First-principles data

* Σ13 (111) twist grain boundary in fcc Ir: r2SCAN shortest Ir-Ir distance 2.54 Å